{"compound": "a-InGaZnO4 (cooling rate 270 K/ps)", "system": "O atom (bonded to 2 In and 2 Zn; 3.35 Å from the defect) at an O vacancy (charge +2; the missing O was bonded to 1 Ga and 2 Zn; nearest metals Zn at 2.2 Å, Zn at 2.4 Å, Ga at 2.5 Å, Ga at 2.7 Å and Ga at 2.7 Å)", "method": "HSE06 on r2SCAN geometries", "remark": "such values missed their lab check; a learned potential made the glass; includes a lasting rearrangement of the glass; the sign means little, as η is near 1", "quadrupole coupling C_Q of ¹⁷O [MHz]": 3.22}